Simulation summary

At the r2SCAN, for the best-conducting or the mean polarisation level, Ta₃Mo₅ [Immm] (remark: above a zero of ε1 at 2.03 eV that is too damped to count) shows an energy of the lowest-lying plasmon mode for the most conducting or the mean polarization of 11.33 eV.

At the r2SCAN+rVV10, for the best-conducting or the mean polarisation level, Sc₄AsTe₃ [P6₃/mmc] (remark: above a zero of ε1 at 1.53 eV that is too damped to count) shows an energy of the lowest-lying plasmon mode for the most conducting or the mean polarization of 16.80 eV.